Simulation summary

gaseous BMe2(Me-amd)⁻ (doublet, anion of: (N,N'-dimethylacetamidinato)dimethylborane) was studied in ωB97X-D3(BJ) (remark: the ion is at best metastable), where its Hirshfeld charge on B equals 0.07 e, its Hirshfeld charge on each CH3 ligand equals -0.21 e, its net Hirshfeld charge on the N,N'-dimethylacetamidinato (Me-amd) ligand equals -0.65 e, its spin population (Hirshfeld) of the boron atom equals 0.03, its Hirshfeld spin population ρ_spin of each coordinated methyl group equals 0.02 and its Hirshfeld spin population on the N,N'-dimethylacetamidinato ligand equals 0.94.

gaseous BPhCl2⁻ (doublet, anion of: dichloro(phenyl)borane) was studied in ωB97X-D3(BJ), where its Hirshfeld charge on B equals 0.02 e, its Hirshfeld partial charge on the phenyl group equals -0.60 e, its q_Hirshfeld per Cl atom equals -0.21 e, its spin population (Hirshfeld) of the boron atom equals 0.32, its Hirshfeld spin population of the Ph ligand equals 0.54 and its Hirshfeld ρs per Cl atom equals 0.07.